DFT results

O2 on the unhydroxylated, clean rutile TiO2(110) slab, molecular adsorption, coverage 0.87 nm⁻² by r2SCAN+rVV10 => net charge of the adsorbed species by Bader partitioning 0.00 e, vacuum energy level shift on adsorption -0.19 eV, absolute net spin population of the adsorbate from Hirshfeld analysis 1.95 μB
(benzene)(1,3-cyclohexadiene)ruthenium adsorbed on amorphous SiO2 with 4.1 F per nm², coverage 0.69 per nm², intact by r2SCAN+rVV10 (remark: one small patch, and a learned potential made the glass; the surface is metastable, as it has a lower form) => net charge of the adsorbed species by Bader partitioning 0.04 e, vacuum energy level shift on adsorption -0.27 eV
C2 adsorbed on Si-terminated C54-TiSi2(111) by rev-vdW-DF2 => net charge of the adsorbed species by Bader analysis -2.55 e, ΔΦ_ads at an area of 1.36 nm² per adsorbate 0.02 eV, highest unscaled harmonic adsorbate frequency ω_max 1085 cm^-1
Si(OEt)4 adsorbed on Ge(100)-(2×1), with one H on each dimer atom, molecular adsorption, coverage 0.78 nm⁻² by r2SCAN+rVV10 => net charge of the adsorbed species by Bader partitioning -0.03 e, vacuum energy level shift on adsorption -0.15 eV